{"compound": "low-density amorphous InGaZnO₄ (5.24 g/cm³)", "system": "O atom (bonded to 2 In, 1 Ga and 1 Zn; 3.68 Å from the defect) at an O vacancy holding one H (charge -1; as H on metal; the missing O was bonded to 2 Ga and 1 Zn; nearest metals Zn at 1.5 Å, Ga at 1.7 Å, Ga at 2.1 Å, In at 3.3 Å and In at 3.8 Å)", "method": "HSE06 on r2SCAN geometries", "remark": "such values missed their lab check; a learned potential made the glass; metals trap two of the electrons, and in HSE06 such forms are almost never as stable as charge +1", "nuclear quadrupole coupling constant C_Q of ¹⁷O [MHz]": -2.32}